Simulation summary

near-interface V_O–S defect in the o-Hf₀.₅Zr₀.₅O₂(100)/a-SiO₂ stack, at a depth of 0.7 Å in orthorhombic Hf₀.₅Zr₀.₅O₂, measured from interface 1
functional: HISS
remark: one site in one model; the same calculation in HSE06 missed its lab check
E(+2/0) − Ev, orthorhombic Hf₀.₅Zr₀.₅O₂: 3.17 eV

H interstitial defect in the vicinity of the orthorhombic Hf₀.₅Zr₀.₅O₂(100)/a-Al₂O₃ interface, at a depth of 6.5 Å inside orthorhombic Hf₀.₅Zr₀.₅O₂ measured from interface 1, with 1 O bond(s) in the +1 charge state and 1 Hf plus 1 Zr bonds in the -1 charge state
functional: r2SCAN
remark: one site in one model; a metastable level in HSE06; the H stays a proton, with its electrons on the stack's own atoms; its depth differs with its charge; the same calculation in HSE06 missed its lab check
E(0/-1) − Ev, orthorhombic Hf₀.₅Zr₀.₅O₂: 1.94 eV